## MoO₂I₂* → MoO₂I* + I* on Mo(110) already carrying 7.1 × 10¹⁴ CH₃/cm², 1.12 nm² of surface per periodic cell
rev-vdW-DF2 results
remark: the barrier may be too high, as the path starts above the reactants' lowest state; the saddle has no imaginary mode on a rigid slab; DFT didn't follow the whole path
molybdenum-iodine distance in the activated complex (bond being broken): 3.05 angstrom
net Bader charge on the adsorbate in the activated complex: -1.90 e
change in forward activation energy on including zero-point energy: 0.00 eV